DFT results

TaWVC3 in P3m1 by DFT-PBEsol -> cell volume per atom 10.0 Å^3/atom
Zr3TiN2 in Pm by DFT-PBE -> cell volume per atom 15.2 Å^3/atom
GaCuSTe in I2_12_12_1, -2.4% biaxial strain parallel to (010) by PBE+D3(BJ) -> cell volume per atom 22.3 Å^3/atom
NbTaN in P3m1 by PET-OMAD-S (machine-learned potential) -> cell volume per atom 13.2 Å^3/atom